Simulation summary

At the r2SCAN + T-matrix level, a zirconium substitutional on silicon in 4H-silicon carbide (4H, Si(k) site, neutral charge state) (remark: not checked against measurements) shows a minimum resonant phonon-scattering frequency, sharp or broad, from the phase shifts δ(ω) of 4.2 THz. At the PBEsol (partly with r2SCAN force constants) + T-matrix level, Si on O's site in ZnInGaO4 (space group R3m) (ordered model, (1 Zn + 3 In)-coordinated O site, charge +4, Si relaxed off the site, like an interstitial beside a vacancy) (remark: not checked against measurements; the defect's scattering is probably a little low; a charged defect's resonance can depend on the cell's size; the real, disordered material conducts heat much less well; rough, as an atom is too loosely held to be harmonic) shows a minimum resonant phonon-scattering frequency, sharp or broad, from the phase shifts δ(ω) of 1.1 THz. According to HSE06 (partly with r2SCAN force constants) + T-matrix, Ag on Ga's site in wurtzite GaN (space group P63mc) (charge -2) (remark: not checked against measurements; the defect's scattering is probably a little low; a charged defect's resonance can depend on the cell's size) has a minimum resonant phonon-scattering frequency, sharp or broad, from the phase shifts δ(ω) of 2.3 THz. According to HSE06 (partly with r2SCAN force constants) + T-matrix, a gallium substitutional on indium in indium phosphide (zero net charge) (remark: not checked against measurements) has a minimum resonant phonon-scattering frequency, sharp or broad, from the phase shifts δ(ω) of 3.0 THz. At the PBEsol (partly with r2SCAN force constants) + T-matrix level, a manganese substitutional on magnesium in magnesium oxide (charge-neutral, N↑ − N↓ = 5) (remark: not checked against measurements; leaves out scattering by the defect's spin or reorientation) shows a minimum resonant phonon-scattering frequency, sharp or broad, from the phase shifts δ(ω) of 5.6 THz. At the PBEsol (partly with r2SCAN force constants) + T-matrix level, substitutional antimony in silicon (charge state +1) (remark: not checked against measurements) shows a minimum resonant phonon-scattering frequency, sharp or broad, from the phase shifts δ(ω) of 2.5 THz. According to PBEsol (partly with r2SCAN force constants) + T-matrix, a magnesium substitutional on gallium in beta-gallium oxide (space group C2/m, #12) (q = -1 defect at the Ga(oct) position) (remark: not checked against measurements; the defect's scattering is probably a little low; a charged defect's resonance can depend on the cell's size) has a minimum resonant phonon-scattering frequency, sharp or broad, from the phase shifts δ(ω) of 5.6 THz.